With DFT-PBEsol, we obtain for lead incorporated on the tin sublattice in C15b Laves phase MgCu$_{4}$Sn (substitution level 1/4) a ΔE$_{sub}$ of 0.70 eV. With mBEEF, we obtain for Pb substituting for Ag in AgInSn2 (P4/mmm) (1 in 9) (remark: doubtful: it includes the strain energy of another functional's geometry) a ΔE$_{sub}$ of 0.35 eV. With DFT (r2SCAN), we obtain for antimony incorporated on the tantalum sublattice in ditantalum pentoxide (Cmmm, orthorhombic) (substitution level 1/8) (remark: doubtful) a ΔE$_{sub}$ of 5.79 eV. With DFT (r2SCAN), we obtain for a substitutional arsenic atom in rhombohedral elemental bismuth (R-3m, rhombohedral) (substitution level 1/32) a ΔE$_{sub}$ of 0.13 eV. Calculations on indium incorporated on the aluminum sublattice in BeGaAlSe$_{4}$ (I-4, tetragonal) (substitution level 1/8) with DFT-PBEsol yield a ΔE$_{sub}$ of 0.87 eV. Calculations on aluminum incorporated on the tungsten sublattice in 2H-tungsten(IV) selenide (substitution level 1/8) with r²SCAN+D3(BJ) yield a ΔE$_{sub}$ of 2.60 eV. Calculations on lead incorporated on the barium sublattice in BaLa$_{2}$ZnO$_{5}$ (I4/mcm, tetragonal) (substitution level 1/4) with DFT-PBEsol yield a ΔE$_{sub}$ of 4.06 eV. Calculations on gold incorporated on the magnesium sublattice in SrMg$_{2}$InGe (I4mm, tetragonal) (substitution level 1/10) with hybrid DFT (HSE06) yield a ΔE$_{sub}$ of -0.29 eV. Calculations on mercury incorporated on the gold sublattice (site 2 of 2) in SrAuAs (P-6m2, hexagonal) (substitution level 1/12) with vdW-DF3-opt2 (remark: doubtful: it includes the strain energy of another functional's geometry) yield a ΔE$_{sub}$ of 0.95 eV. Calculations on gallium incorporated on the zinc sublattice in PbSn$_{2}$ZnS$_{4}$ (P1, triclinic) (substitution level 1/4) with r²SCAN+rVV10 yield a ΔE$_{sub}$ of 0.86 eV. Calculations on Br substituting for Te (5-fold site) in Sc4Te4Se (C2/m) (1 in 12) with MACE-MPA-0 (machine-learned potential) yield a ΔE$_{sub}$ of 0.02 eV. With MACE-MPA-0+D3(BJ) (machine-learned potential), we obtain for P substituting for Te (site 1 of 3) in Mg2CdTe3 (Cc) (1 in 18) a ΔE$_{sub}$ of 0.73 eV. Calculations on zinc incorporated on the aluminum sublattice (13-fold site) in IrAl$_{2}$ (P31m, trigonal) (substitution level 1/36) with r²SCAN+D3(BJ)+SOC (remark: doubtful: it includes the strain energy of another functional's geometry) yield a ΔE$_{sub}$ of 0.82 eV. Calculations on indium incorporated on the copper sublattice (site 2 of 2) in enargite-type Cu$_{3}$SbS$_{4}$ (substitution level 1/12) with PET-MAD-S 1.6 (machine-learned potential) yield a ΔE$_{sub}$ of -0.18 eV. Calculations on arsenic incorporated on the sulfur sublattice in Ag$_{2}$HgGeSTe$_{3}$ (Cm, monoclinic) (substitution level 1/4) with DFT-PBEsol yield a ΔE$_{sub}$ of 0.97 eV. Calculations on manganese incorporated on the tantalum sublattice in TaZn$_{3}$ (P4/mmm, tetragonal) (substitution level 1/8) with DFT-PBEsol yield a ΔE$_{sub}$ of 0.54 eV. Calculations on In substituting for Ag (13-fold site) in Pd2Ag7 (P-62m) (1 in 21) with hybrid DFT (HSE06) (remark: doubtful) yield a ΔE$_{sub}$ of -0.88 eV. With AM05, we obtain for hafnium incorporated on the tungsten sublattice in tungsten diarsenide (C2/m, monoclinic) (substitution level 1/12) (remark: doubtful: it includes the strain energy of another functional's geometry) a ΔE$_{sub}$ of -1.80 eV. With r²SCAN+SOC, we obtain for mercury incorporated on the antimony sublattice in La$_{2}$CuSbS$_{5}$ (Ima2, orthorhombic) (substitution level 1/4) (remark: doubtful: it includes the strain energy of another functional's geometry) a ΔE$_{sub}$ of 1.82 eV. With SevenNet-l3i5 (machine-learned potential), we obtain for Li substituting for Fe in NaFeH3 (P63/mmc) (1 in 6) a ΔE$_{sub}$ of -0.74 eV. Calculations on Sn substituting for Sb in Ti2PSb (P63/mmc) (1 in 8) with r²SCAN+SOC yield a ΔE$_{sub}$ of 0.84 eV. Calculations on copper incorporated on the manganese sublattice in VMnRuCo (F-43m, cubic) (substitution level 1/8) with DFT (r2SCAN) (remark: doubtful: the cells may be in different spin or electronic states, so their differences needn't come from the stated change) yield a ΔE$_{sub}$ of 0.94 eV. With hybrid DFT (HSE06), we obtain for arsenic incorporated on the phosphorus sublattice in TaCo$_{2}$P$_{2}$ (P-3m1, trigonal) (substitution level 1/12) a ΔE$_{sub}$ of 1.27 eV. Calculations on thallium incorporated on the indium sublattice in Y$_{6}$In$_{2}$N (Fm-3m, cubic) (substitution level 1/8) with r²SCAN+SOC yield a ΔE$_{sub}$ of 0.26 eV. Calculations on zirconium incorporated on the tantalum sublattice (site 2 of 2) in anosovite-type tritantalum pentanitride (substitution level 1/18) with DFT (r2SCAN) yield a ΔE$_{sub}$ of 0.60 eV. With BEEF-vdW, we obtain for platinum incorporated on the nickel sublattice (next to 4 Ir and 8 Ni) in IrNi$_{6}$Cu (P4/mmm, tetragonal) (substitution level 1/24) (remark: doubtful: it includes the strain energy of another functional's geometry) a ΔE$_{sub}$ of 0.06 eV. With MS-PBEl, we obtain for sodium incorporated on the titanium sublattice in Ti$_{6}$Ir$_{7}$Al$_{16}$ (Fm-3m, cubic) (substitution level 1/6) (remark: doubtful: it includes the strain energy of another functional's geometry) a ΔE$_{sub}$ of 2.33 eV. With DFT (r2SCAN), we obtain for sulfur incorporated on the oxygen sublattice (site 4 of 4) in LaBiO$_{4}$ (P2$_{1}$/c, monoclinic) (substitution level 1/16) a ΔE$_{sub}$ of 2.32 eV. With MACE-MPA-0 (machine-learned potential), we obtain for tungsten incorporated on the tantalum sublattice (14-fold site) in Ta$_{2}$Se (P4/nmm, tetragonal) (substitution level 1/16) (remark: doubtful: it includes the strain energy of another functional's geometry) a ΔE$_{sub}$ of 0.27 eV. With DFT-PBEsol, we obtain for fluorine incorporated on the oxygen sublattice (site 1 of 3) in GeGa$_{2}$O$_{4}$ (Ama2, orthorhombic) (substitution level 1/24) a ΔE$_{sub}$ of 1.16 eV. Calculations on lead incorporated on the aluminum sublattice in Ba$_{2}$Mg$_{3}$Al (R-3m, rhombohedral) (substitution level 1/4) with DFT (r2SCAN) yield a ΔE$_{sub}$ of -1.19 eV. Calculations on Nb substituting for Sc (next to 4 In and 8 Sc) in Sc6InGa (P4/mmm) (1 in 24) with optB88-vdW (remark: doubtful: it includes the strain energy of another functional's geometry) yield a ΔE$_{sub}$ of 0.57 eV.